Ni5OF8 (Immm); r2SCAN+U; mass per unit volume: 4.85 g cm⁻³; energy relative to the most stable decomposition products: 50 meV per atom
cubic Pd3Bi2S2 (#199); r²SCAN; mass per unit volume: 9.00 g cm⁻³; energy relative to the most stable decomposition products: -3 meV per atom; cohesive energy Ec: 3.63 eV atom⁻¹; density of states at the Fermi energy: 0.22 per eV per atom
Hf2Zr2Tl2C3 (P-3m1); r²SCAN; mass per unit volume: 10.83 g cm⁻³; energy relative to the most stable decomposition products: 71 meV per atom; cohesive energy Ec: 6.44 eV atom⁻¹; density of states at the Fermi energy: 0.49 per eV per atom
rhombohedral La2Ir5Ga2 (#166); r²SCAN; mass per unit volume: 14.04 g cm⁻³; energy relative to the most stable decomposition products: -1 meV per atom; cohesive energy Ec: 6.23 eV atom⁻¹; density of states at the Fermi energy: 0.59 per eV per atom